First-principles data

We ran RPBE//r²SCAN+rVV10 on an inhibitor layer of iodoethane (bound by EtI → C2H5* + I*) on bare copper(111) (1.48 nm² of surface per supercell) (remark: r2SCAN+rVV10 missed its lab check on layers' densities and losses) and found that its reaction energy per added molecule from 0 to 0.7 per nm² is -0.12 eV, its reaction energy per added molecule from 0.7 to 1.3 per nm² is -0.09 eV, its reaction energy per added molecule from 1.3 to 2 per nm² is -0.14 eV, its reaction energy per added molecule from 2 to 2.7 per nm² is 0.03 eV and its reaction energy per added molecule from 2.7 to 3.4 per nm² is 1.62 eV. We ran HSE06-D3(BJ)//r²SCAN+rVV10 on an inhibitor layer of aniline (bound by aniline → C6H6N* + H*, opening a bond of the surface) on dehydrated a-SiO2 (1.4 free OH nm⁻², strained and exposed Si) (1.45 nm² of surface per supercell) (remark: r2SCAN+rVV10 missed its lab check on layers' densities and losses; one patch of a glass that a learned potential made; sensitive to the site; the slab has a lower form) and found that its reaction energy per added molecule from 0 to 0.7 per nm² is -2.81 eV.